First-principles data

## Pca2₁ ZrO₂ with Mg on 3.12% and Ta on 6.25% of the cation sites, stress-free, one quasi-random Zr29Ta2MgO64 cell, single domain, axis 1 the long one and 3 along the polarization as counted from fluorite
PBEsol results
remark: not checked against measurements
C11: 354 GPa
C22: 370 GPa
C33: 360 GPa
C23: 122 GPa
C13: 106 GPa
C12: 139 GPa